Calculated properties

formula & space group & case & measured & method & remark & result \\
\hline
cubic Rb2AgCrF6 & Fm-3m & under uniaxial strain of -3% in the [110] direction & - & DFT (LDA) & - & calculated band gap Eg 1.26 eV \\
hexagonal Ti3Co3Si2Ge & P-6 & (0001) biaxial strain, ε = -1% & - & DFT-PBEsol & - & mean atomic volume 12.7 Å3/atom \\
orthorhombic Sr2OF2 & Cmmm & - & - & TPSS & doubtful & hole effective mass (harmonic mean over directions) 3.323 mₑ \\
Pb2SnS2Te & Imm2 & - & - & DFT-PBEsol & - & lattice parameter a 4.250 angstrom; lattice parameter b 6.104 angstrom; lattice constant c 12.79 angstrom; mass density 7.255 g/cc; nearest-neighbor distance averaged over all atoms 2.930 angstrom \\
cubic TiPtSi & F-43m & under uniaxial strain of +1% in the [001] direction & - & GW (G₀W₀@PBEsol) & - & calculated minimum direct band gap 2.265 eV \\
MgZnSe2 & P3m1 & P3m1 order with 25% unlike pairs & - & DFT (LDA) & - & enthalpy of formation -0.93 eV atom⁻¹ \\
monoclinic TiPtSe2Te2 & Pm & - & - & r2SCAN+rVV10 & - & mean atomic volume 24.6 Å3/atom \\
6H-SiC & - & ε_biax = +2% in the (0001) plane, all other strains zero & - & Tersoff (force field) & - & elastic strain energy 14.88 meV atom⁻¹; average in-plane stress (tensile positive) 11.31 GPa \\
trigonal Al2InGaO6 & P-3m1 & under uniaxial strain of +1.5% in the [0001] direction & - & DFT (LDA) & - & avg. transverse strain εT -0.367 % \\
ZrTiO4 & I-4m2 & +3% uniaxial strain along [001], other dimensions held & - & CHGNet 0.3.0 (machine-learned potential) & - & lowest zone-center optical phonon frequency (negative if imaginary) -229.3 cm⁻¹ \\
tetragonal Sr2NbTiO6 & P4/mmm & (110) biaxial strain, ε = +1.5% & - & PET-OMAD-S (machine-learned potential) & - & elastic strain energy 5.621 meV atom⁻¹; average in-plane stress (tensile positive) 4.700 GPa \\
triclinic KCoSi3O8 & P-1 & - & - & DFT-r2SCAN & - & net magnetic moment μ 0.00 μ_B/atom \\
orthorhombic TiVCo2Si2 & Pmn21 & (001) biaxial strain, ε = +1.5% & - & DFT-r2SCAN & - & electronic density of states near the Fermi level (within about 0.4 eV) 0.713 states/eV per atom; elastic strain energy 6.190 meV atom⁻¹; average in-plane stress (tensile positive) 5.251 GPa \\
TiN & - & at the lattice parameters of HfN & unstrained TiN (rock-salt, Fm-3m): bulk modulus 318 GPa & PET-MAD-S 1.6 (machine-learned potential) & - & bulk modulus B0 113 GPa \\
trigonal WHf2SiO8 & P3m1 & - & - & DFT-PBEsol & doubtful: it includes the strain energy of another functional's geometry & enthalpy of formation -2.59 eV atom⁻¹ \\
orthorhombic LiYAuP2 & Pmmm & - & - & LAK & - & electronic density of states near the Fermi level (within about 0.2 eV) 0.361 states/eV per atom \\